HSE06-D3(BJ)//r²SCAN+rVV10 gives methoxo(methyl)bis(methylcyclopentadienyl)hafnium adsorbed on a full inhibitor layer of butylphosphonic acid (bound by BuPO3H2 + OH* → PC4H10O3* + H2O; 3.4 per nm²), less one molecule per cell, on amorphous SiO2 with 4.1×10¹⁴ OH/cm² (1.45 nm² cell) (remark: not checked against measurements; a better pose may have been missed; one patch of a glass that a learned potential made; the slab has a lower form) a molecular adsorption energy, E(surface + molecule) − E(surface) − E(molecule) of -1.00 eV.